Calculated properties

an independent-particle absorption spectrum (r2SCAN, shifted to HSE06's gap) gives Bi3SbTe6 [P21/m] a calculated absorption onset relative to the band gap of 0.13 eV, a birefringence value (Δn) at λ = 589 nm of 0.709 and a real part of the complex refractive index at 589 nm of 5.33.